Simulation summary

## amorphous Ti0.42Bi0.33Nb0.25O1.96
r2SCAN+rVV10 results
remark: a learned potential made the glass
mean Born charge (Bi): 4.64 e
mean Born charge (Nb): 6.24 e
mean Born charge (O): -2.69 e
mean Born charge (Ti): 5.13 e

## amorphous SiBAlOxNy (Si:B:Al = 78:13:9, O:N = 29:71)
r2SCAN+rVV10 results
remark: a learned potential made the glass
mean Born charge (Al): 2.74 e
mean Born charge (B): 2.04 e
mean Born charge (N): -2.29 e
mean Born charge (O): -1.96 e
mean Born charge (Si): 3.27 e

## amorphous Hf44Ta29Al22Sc5 oxide
r2SCAN+rVV10 results
remark: a learned potential made the glass
mean Born charge (Al): 3.05 e
mean Born charge (Hf): 4.97 e
mean Born charge (O): -2.37 e
mean Born charge (Sc): 3.91 e
mean Born charge (Ta): 5.81 e

## amorphous Si52B34Mg14 oxide
r2SCAN+rVV10 results
remark: a learned potential made the glass
mean Born charge (B): 2.20 e
mean Born charge (Mg): 2.00 e
mean Born charge (O): -1.60 e
mean Born charge (Si): 3.24 e

## amorphous Hf0.72Sr0.28O1.72
r2SCAN+rVV10 results
remark: a learned potential made the glass
mean Born charge (Hf): 4.70 e
mean Born charge (O): -2.39 e
mean Born charge (Sr): 2.60 e

## amorphous Al0.4Hf0.38La0.22O1.69
r2SCAN+rVV10 results
remark: a learned potential made the glass
mean Born charge (Al): 2.87 e
mean Born charge (Hf): 4.76 e
mean Born charge (La): 4.14 e
mean Born charge (O): -2.28 e

## amorphous Si0.61K0.3Na0.09O1.415
r2SCAN+rVV10 results
remark: a learned potential made the glass
mean Born charge (K): 1.16 e
mean Born charge (Na): 1.04 e
mean Born charge (O): -1.59 e
mean Born charge (Si): 2.96 e